DFT results

With mBEEF, we obtain for the (100) surface of AcZnPO (space group P4/nmm) (18.3 Å film) (remark: doubtful: it includes the strain energy of another functional's geometry) a surface formation energy of 0.81 J/m2.

Calculations on a (11-20)-oriented HCoO2 surface (space group R-3m) (slab thickness = 11.4 Å) with DFT-HSE06 (remark: doubtful: it includes the strain energy of another functional's geometry) yield a surface formation energy of 1.55 J/m2.

With WC, we obtain for the (100) surface of Mg2Cd3S5 (space group I-4m2) (8.2 Å film) a surface formation energy of 0.55 J/m2.

With PET-MAD-S 1.6 (machine-learned potential), we obtain for a (010)-oriented CuIn3 surface (space group P21/m) (slab thickness = 11.8 Å) (remark: doubtful) a surface formation energy of 0.63 J/m2.

With DFT-r2SCAN, we obtain for a (110)-oriented gallium arsenate surface (space group C2221) (slab thickness = 5.0 Å) a surface formation energy of 0.53 J/m2.

Calculations on a (101)-oriented WSi surface (space group P4/nmm) (slab thickness = 11.0 Å) with DFT-r2SCAN yield a surface formation energy of 2.71 J/m2.

With mBEEF, we obtain for a (110)-oriented Cr3Si4 surface (space group I4/mmm) (slab thickness = 6.4 Å) (remark: doubtful: it includes the strain energy of another functional's geometry) a surface formation energy of 1.88 J/m2.

With DFT-PBEsol, we obtain for the (100) surface of ZrTa2N (space group P4/nmm) (8.2 Å film) a surface formation energy of 2.75 J/m2.

Calculations on a (110)-oriented LaNiBi surface (space group F-43m) (slab thickness = 4.7 Å) with PET-OMat-S (machine-learned potential) yield a surface formation energy of 0.73 J/m2.

Calculations on a (10-10)-oriented CoPtF6 surface (space group R-3) (slab thickness = 4.3 Å) with DFT-PBEsol yield a surface formation energy of 0.48 J/m2.

With DFT (LDA), we obtain for the (001) surface of Ir2Ni (space group I4/mmm) (21.6 Å film) (remark: doubtful: it includes the strain energy of another functional's geometry) a surface formation energy of 3.68 J/m2.

With DFT (LDA), we obtain for a (101)-oriented LaAu2Ag2 surface (space group I4/mmm) (slab thickness = 11.5 Å) (remark: doubtful: it includes the strain energy of another functional's geometry) a surface formation energy of 1.28 J/m2.